θ-Al$_2$O$_3$, N incorporated on the O sublattice complexed with a vacancy on the O sublattice, charge 0, spin 1/2, on the O site with 3 Al at a mean 1.83 Å and the O site with 4 Al at a mean 1.93 Å, about Cs symmetry, nucleus: O with 3 Al at 1.75 to 1.88 Å, 1.75 Å from the atom with the most spin, mean of 2 alike; HSE06 hybrid DFT (remark: this charge is never the stable one); isotropic part of the ¹⁷O hyperfine tensor: -33.1 MHz; electron–nuclear dipolar coupling constant T for ¹⁷O (A∥ = A$_{iso}$ + 2T): -6.30 MHz; ¹⁷O C$_Q$: 4.03 MHz; asymmetry of the EFG tensor: 0.35; ∫(ρ↑ − ρ↓) dV over the atom's Voronoi cell: 0.040 electrons; s-orbital spin population in the atom's PAW sphere: 0.004 electrons
baddeleyite-type HfO$_2$, Mg incorporated on the Hf sublattice complexed with W incorporated on the Hf sublattice, charge -2, spin 1, about C1 symmetry, nucleus: O with 1 W at 1.96 Å, 1 Hf at 1.99 Å and 1 Mg at 2.17 Å, 1.96 Å from the atom with the most spin; HSE06 hybrid DFT; isotropic part of the ¹⁷O hyperfine tensor: 0.56 MHz; electron–nuclear dipolar coupling constant T for ¹⁷O (A∥ = A$_{iso}$ + 2T): -3.01 MHz; ¹⁷O C$_Q$: -2.72 MHz; asymmetry of the EFG tensor: 0.54; ∫(ρ↑ − ρ↓) dV over the atom's Voronoi cell: 0.067 electrons; spin-up minus spin-down p occupation in the atom's PAW sphere: 0.018 electrons
monoclinic ZrO$_2$ (P2$_1$/c), Mg incorporated on the Zr sublattice complexed with N incorporated on the O sublattice, charge +2, spin 1/2, on the O site with 3 Zr at a mean 2.09 Å, about C1 symmetry, nucleus: O with 1 N at 1.31 Å and 2 Zr at 2.17 to 2.47 Å, 1.31 Å from the atom with the most spin; r2SCAN on HSE06 geometries (remark: in a test radical the isotropic part was over 25% off the all-electron value); isotropic part of the ¹⁷O hyperfine tensor: -31.4 MHz; electron–nuclear dipolar coupling constant T for ¹⁷O (A∥ = A$_{iso}$ + 2T): -37.3 MHz
ordered Hf$_{0.5}$Zr$_{0.5}$O$_2$ (Pc), Mg incorporated on the Hf sublattice complexed with a vacancy on the O sublattice, polar orthorhombic phase, Hf and Zr in alternate (001) planes, charge +1, spin 1/2, on the O site with 2 Hf and 1 Zr at a mean 2.11 Å, about C1 symmetry, nucleus: O with 2 Zr at 2.15 to 2.26 Å and 1 Mg at 2.21 Å, with the most spin; DD-PBE0 on HSE06 geometries (remark: this charge is never the stable one); isotropic part of the ¹⁷O hyperfine tensor: -42.4 MHz; electron–nuclear dipolar coupling constant T for ¹⁷O (A∥ = A$_{iso}$ + 2T): -122 MHz; ¹⁷O C$_Q$: -13.8 MHz; ∫(ρ↑ − ρ↓) dV over the atom's Voronoi cell: 0.810 electrons